Simulation summary

Ba₃As₂P₄O₁₆ in C2/c, #15, Tm atom occupying a Ba lattice site (Tm_Ba), 4e (0, 0.03, 0.25) by r²SCAN with HSE06 band edges → unpaired electrons outside 4f shells (charge +1) 0.00, unpaired electrons outside 4f shells (charge -1) 0.00, unpaired electrons outside 4f shells (charge -2) 1, unpaired electrons outside 4f shells (charge -3) 0.00
CaFeOSe(110) surface in Cmc2₁, #36, CaSe-terminated, with CaSe beneath, from the bulk band edges by HSE06 → electron affinity 2.06 eV
YAl2 in Fd-3m, (100) surface, ending in half a plane of Y over 2 Al by r2SCAN → surface energy 1.47 J/m²
ScInO₃(101̄4) surface in R3̄, #148, O-terminated, with 2 O beneath, from the bulk band edges by HSE06 → electron affinity 3.31 eV
Pb0.633Cu0.367S in Fm-3m, random alloy by r²SCAN+rVV10 (remark: The cell didn't keep the structure that is given, since its atoms moved up to 2.2 Å from their sites and it was strained by 5%, so its values are those of a distorted form) → mixing energy 98.4 meV/atom, interaction parameter 0.848 eV per shared site, net spin moment 0.03 μB/atom, density 6.71 g/cm³, volume above Vegard's law 9.3 %
chalcopyrite ZnSnP₂ in I4̄2d, #122, antisite Sn on the Zn sublattice (Sn_Zn), optimal growth conditions for forming the defect by r²SCAN with HSE06 band edges → formation energy with Fermi level at valence band top (charge +2) -0.79 eV, formation energy with Fermi level at valence band top (charge +1) 0.60 eV, formation energy with Fermi level at valence band top (charge 0) 2.04 eV, formation energy with Fermi level at valence band top (charge -1) 3.81 eV, formation energy with Fermi level at valence band top (charge -2) 5.52 eV
MgZn₂(AsO₄)₂ in P2₁/c, #14, Si atom occupying an As lattice site (Si_As), optimal growth conditions for forming the defect by r²SCAN with HSE06 band edges → formation energy with Fermi level in mid gap 1.26 eV
zincblende BN, interstitial Cl diffusion, q = -1 by CCSD(T) embedded in RPA+ (remark: The final single points moved r2SCAN's barrier by +0.13 eV, so it depends on the k-points, or on which electronic state a run finds; At the highest saddle the closed shell isn't the lowest electronic state; If the spin changes on the way, to 2 unpaired electrons, the barrier in r2SCAN in the smaller cell could be as low as 2.69 eV; this method missed its lab check) → migration barrier (in all three dimensions) 2.92 eV
Sc₀.₅Y₀.₅Ge in Cmcm, #63, configurationally random alloy by r2SCAN → volume 20.9 Å³ per atom
WSe2 in P63mc, (0001) surface, ending in Se over W, Se and Se, from the bulk band edges by r²SCAN+rVV10 → electron affinity 3.93 eV [observed: WSe2 (P63/mmc): electron affinity = 4 eV (n-type)]
BaNb₄O₆ in P4/mmm, #123, dilute Al dopant by r2SCAN (remark: it replaces Nb; with a chemical potential of -0.21 eV for the replaced atom) → heat of solution from its element -0.29 eV
B0.967Mn0.033N in P63/mmc, random alloy by r²SCAN+rVV10 (remark: The cell didn't keep the structure that is given, since its atoms moved up to 1.1 Å from their sites, so its values are those of a distorted form) → formation energy -1.32 eV per atom